hydroxylated (001) face of monoclinic-phase HfO2 bearing 7.6 bridging OH groups per square nanometer, surface Hf atom (bonded to 6 O, and to Cl of the adsorbate; 1.1 Å below the adsorbate-free surface's top heavy atom) beside intact adsorbed BCl3, θ = 0.95 nm⁻²; r2SCAN+rVV10; Hf-O bond length (min) 2.06 Å; maximum Hf–O bond length 2.20 Å; d(Hf–Cl_ads) 2.73 Å